optB88-vdW run on La2BiAlO6 in P-6m2 finished: calculated smallest direct gap = 2.754 eV
B3LYP run on B1 scandium(III) nitride, (001) plane strained biaxially by -3% finished: calculated smallest direct gap = 2.253 eV; vs measured: unstrained ScN (rock-salt, Fm-3m): smallest direct gap = 2.1 eV
PBEsol+U run on orthorhombic SrPbSn₂O₆ in Pmm2 finished: calculated smallest direct gap = 1.389 eV
PBE0@PBE run on orthorhombic TaNbO₅ in Pmn2₁ finished: calculated smallest direct gap = 5.453 eV
GGA-PBE run on monoclinic ScAlN₂O₈ in C2, with the lattice vectors of GaAlN₂O₈ finished: calculated smallest direct gap = 3.913 eV
PBE0 run on thortveitite-type dicalcium diarsenate in C2/m finished: calculated smallest direct gap = 6.134 eV
GGA-PBE run on rhombohedral BaTiO3 in R3m, at 3 GPa finished: calculated smallest direct gap = 2.807 eV; vs measured: BaTiO3 (tetragonal, P4mm) at ambient pressure: smallest direct gap = 3.13 eV (single crystal, 298 K, from k^2 extrapolation, optical absorption edge)
r²SCAN run on trigonal SnGe₂Te₃ in P3̄m1 finished: calculated smallest direct gap = 0.165 eV
HSE06@PBE run on rhombohedral Li₈ZrO₆ in R3̄ finished: calculated smallest direct gap = 7.238 eV
WC run on rhombohedral ordered Na₀.₈Li₀.₂F in R3̄m, uniaxially strained by +1% along [0001] finished: calculated smallest direct gap = 6.424 eV
HSE06@PBE run on HgZn5Se6 in Pm, +2% biaxial strain in the (001) plane, other dimensions held finished: calculated smallest direct gap = 1.489 eV
GGA-PBEsol run on tetragonal sodium lanthanum titanate in I4̄2m, (100) plane strained biaxially by -1.2% finished: calculated smallest direct gap = 2.038 eV